Calculated properties

crystal & method & remark & result \\
\hline
Sn on Mo's site in free-standing monolayer 2H-MoTe2 & r2SCAN+rVV10 & not checked against measurements & formation energy when neutral (from α-Sn and bcc Mo) 3.09 eV \\
zinc atom replacing tungsten in a free-standing 2H-WS₂ monolayer & rev-vdW-DF2 & not checked against measurements & formation energy when neutral (from hcp Zn and bcc W) 5.09 eV \\
vacancy of S in free-standing monolayer MoS2 (2H) under 2% biaxial compression & r2SCAN+rVV10 & not checked against measurements & formation energy when neutral (from α-S) 2.61 eV; formation energy when neutral (Mo-rich) 1.24 eV; formation energy when neutral (S-rich) 2.61 eV \\
single-atom W adsorbate on the S face of unsupported Janus 2H WSSe monolayer & rev-vdW-DF2 & the same atoms are lower as another defect; not checked against measurements & formation energy when neutral (from bcc W) 5.81 eV \\
freestanding monolayer h-BN with CH at the N site & HSE & a lower bound, as the guest's own compounds aren't counted; not checked against measurements & formation energy when neutral (B-rich, with C from graphite and H from H2 gas) -0.02 eV; formation energy when neutral (N-rich, with C from graphite and H from H2 gas) 2.65 eV \\
vacancy of S beside a vacancy of S across the layer in free-standing monolayer SnS (puckered) & rev-vdW-DF2 & not checked against measurements & formation energy when neutral (from α-S) 3.95 eV; formation energy when neutral (Sn-rich) 2.28 eV; formation energy when neutral (S-rich) 3.95 eV \\
substitutional Se on the S site in freestanding 1T-ZrS₂ monolayer & rev-vdW-DF2 & a lower bound, as the guest's own compounds aren't counted; not checked against measurements & formation energy when neutral (Zr-rich, with Se from solid Se) -1.94 eV; formation energy when neutral (S-rich, with Se from solid Se) 0.41 eV \\
substitutional Zr on the Hf site in freestanding 1T-HfSe₂ monolayer & r2SCAN+rVV10 & not checked against measurements & formation energy when neutral (from hcp Zr and hcp Hf) -0.08 eV \\
(Cr_MoV_Se) pair in suspended monolayer 2H-MoSe₂ & rev-vdW-DF2 & not checked against measurements & formation energy when neutral (from bcc Cr, bcc Mo and solid Se) 3.59 eV \\
an adatom of Pd on free-standing monolayer 1T-PtSe2 & r2SCAN+rVV10 & not checked against measurements & formation energy when neutral (from fcc Pd) 1.73 eV \\
isolated chlorine adatom on an unsupported phosphorene monolayer & HSE & not checked against measurements & formation energy when neutral (from Cl2 gas) -0.05 eV \\
C_i (intralayer) in free-standing monolayer 2H-WSe₂ & rev-vdW-DF2 & the same atoms are lower as another defect; not checked against measurements & formation energy when neutral (from graphite) 3.45 eV \\
an adatom of Ti on free-standing monolayer 1T-HfS2 & HSE & not checked against measurements & formation energy when neutral (from hcp Ti) 0.61 eV \\
an adatom of S on free-standing monolayer TiS3 & r2SCAN+rVV10 & depends on the cell's size; not checked against measurements & formation energy when neutral (from α-S) 1.25 eV; formation energy when neutral (Ti-rich) 2.74 eV; formation energy when neutral (S-rich) 1.25 eV \\
Zn on In's site in free-standing monolayer InSe & r2SCAN+rVV10 & not checked against measurements & formation energy when neutral (from hcp Zn and solid In) 0.93 eV \\
in-layer N interstitial defect in free-standing ML 1T-SnSe₂ & HSE & the same atoms are lower as another defect; not checked against measurements & formation energy when neutral (from N2 gas) 2.63 eV \\
C replacing one S atom in isolated 1L puckered GeS & HSE & a lower bound, as the guest's own compounds aren't counted; not checked against measurements & formation energy when neutral (Ge-rich, with C from graphite) 3.65 eV; formation energy when neutral (S-rich, with C from graphite) 4.09 eV \\
substitutional Cl on the S site in freestanding 1T-SnS₂ monolayer & rev-vdW-DF2 & depends on the cell's size; not checked against measurements & formation energy when neutral (from Cl2 gas and α-S) -0.55 eV \\
C on N's site in free-standing monolayer ZrNCl (β) & HSE & not checked against measurements & formation energy when neutral (from graphite and N2 gas) 4.29 eV \\
an adatom of Cl on free-standing monolayer GaS & HSE & not checked against measurements & formation energy when neutral (from Cl2 gas) 0.16 eV \\
P on S's site in free-standing monolayer 1T-PtS2 & r2SCAN+rVV10 & not checked against measurements & formation energy when neutral (from black P and α-S) 1.13 eV \\
F on Se's site in free-standing monolayer 1T-ZrSe2 & HSE & depends on the cell's size; not checked against measurements & formation energy when neutral (from F2 gas and solid Se) -2.18 eV \\